With OFR2, we obtain for Al₂In₂N₃P (space group No. 6) a density of states within about 0.4 eV of the Fermi level of 0.054 states/eV per atom.